With HSE, we obtain for Os1 Ru1 Sb4 (P2/m) a calculated VBM–CBM gap of 0.58 eV.
Calculations on MgCd2HgSe4 (I-42m) (+2.4% biaxial strain in the (001) plane) with HSE yield a calculated VBM–CBM gap of 1.41 eV.
Calculations on AgCuAsO4 (I-4) (+3% shear strain between [100] and [001]) with HSE yield a calculated VBM–CBM gap of 2.76 eV.
Calculations on Co1 Ge1 Ir1 Ti1 (I-4m2) (uniaxially strained by +2% along [001]) with HSE yield a calculated VBM–CBM gap of 0.00 eV.
Calculations on cobalt disilicide (CoSi2) (I4/mcm) (cell parameters taken from CoGe2) with GGA-PBEsol yield a calculated VBM–CBM gap of 0.00 eV.
With HSE12, we obtain for CdSe (P42/mnm) (+3.6% shear strain between [110] and [001]) a calculated VBM–CBM gap of 1.91 eV. In the lab, unstrained CdSe (P63mc) shows a band gap of 1.7 eV (300 K).
Calculations on Cs1 Ir1 Se2 (P63/mmc) with rSCAN yield a calculated VBM–CBM gap of 1.27 eV.
With HSEsol, we obtain for Fe7 Pt2 (P-31m) a calculated VBM–CBM gap of 0.00 eV.
With optB88-vdW, we obtain for Mo3 Ru1 (P2/m) a calculated VBM–CBM gap of 0.00 eV. Measurements on Mo3 Ru1 (A15, Pm-3n) find a band gap of 0 eV (a metal, no gap).
Calculations on Cd3 In3 P3 S2 Se1 (Cm) with HISS yield a calculated VBM–CBM gap of 1.95 eV.
With r²SCAN, we obtain for Al3 In4 N7 (R3m) a calculated VBM–CBM gap of 0.77 eV.
With GGA-PBEsol, we obtain for silicon(IV) oxide (SiO2) (Cc) a calculated VBM–CBM gap of 5.60 eV. In experiments on SiO2 (phase not stated), the band gap is 9.0 eV (300 K).